According to r2SCAN + harmonic transition-state theory, Br migration by the interstitial mechanism in TiAlN2 (I41/amd) (at rest Br takes a site of N and pushes that atom out, in the fastest direction, within the (001) plane, under 1 bar of Br2, as if the solution stayed dilute and no compound formed) (remark: not checked against measurements; the small cell strains the interstitial, raising its energy; the small cell strains the saddle, raising its energy; one saddle of the network is mostly a move of host atoms, with an assumed prefactor; a lower path may have been missed) has a log₁₀[Φ/(atoms m⁻¹ s⁻¹)] at 100 °C of -174.6, a log₁₀[Φ/(atoms m⁻¹ s⁻¹)] at 400 °C of -89.4 and a log₁₀[Φ/(atoms m⁻¹ s⁻¹)] at 800 °C of -49.9.
At the ωB97M-V/C-PCM//B3LYP-D4 level, Si-Si bond cleavage in SiH(SiH3)2-SiH3 (a cluster model of silicon) by OH⁻ in aqueous solution (6 extra explicit H2O, [etchant] = 1 M, associative pathway) (remark: this method missed its lab check; the change with temperature is unreliable) shows a log10 of the reaction rate per bond in 1/s from the Eyring equation at 80 °C with 1 M etchant of 2.2.
According to r2SCAN molecular dynamics, the recoil ejection of HfCl from the surface of (001) face of monoclinic HfO2, reconstructed while bare and then modified by replacing O with 2 Cl at 2.8 per nm² (one trajectory at a recoil energy of 25.31 eV, collective outward-normal kick to HfCl including bridging ligands, 5 Hf-O, 1 Hf-Cl and 1 Cl-Hf surface bonds, Hf 3.62 Å below the highest atom, 1.06 nm² cell, 0 K, departing species defined as the kicked atoms and any ligands hanging on them, excluding any that split off) has a magnetic moment within the departing fragment's atomic spheres at 244.41 fs of 0.03 μ_B.
At the r2SCAN+rVV10 level, polar orthorhombic ZrO2 (space group Pca2_1) with 6.25% of the cations replaced by Sr and 12.5% by Ta (zero stress, single Zr26Ta4Sr2O64 SQS cell, homogeneous polarization switching with polar and spacer layers interchanged) shows a mean anion displacement relative to the cations of 0.528 Å and a Z* of an anion averaged over its travel of -1.99 e.